Calculated properties

FeSi, thin (110)-oriented layer, thickness of about 14 Å, with substitution of the outermost Fe by Mn by TASK → density of states within about 0.2 eV of the Fermi level 0.143 states/eV per atom, spin polarisation near the Fermi level -18.88 %, largest spin moment on one atom 3.010 μB
Al₆Co₅Ir(010) surface [Cmmm], slab thickness = 12.1 Å by DFT-r2SCAN → surface energy 2.42 J/m2